At the DFT (r2SCAN) level, a Ga atom (bonded to 5 O; to 4 O without the defect; 3.26 Å from the defect) at an O vacancy (charge +2; the missing O was bonded to 2 In and 1 Zn; nearest metals In at 2.5 Å, Zn at 2.6 Å, In at 2.7 Å, Ga at 3.3 Å and Ga at 3.6 Å) in amorphous InGaZnO4 of low density (4.75 g/cm³) (remark: such values missed their lab check; a learned potential made the glass; the structure isn't a minimum in HSE06; includes a lasting rearrangement of the glass) shows a quadrupole coupling C_Q of ⁷¹Ga of -10.3 MHz and a field-gradient asymmetry η of 0.62.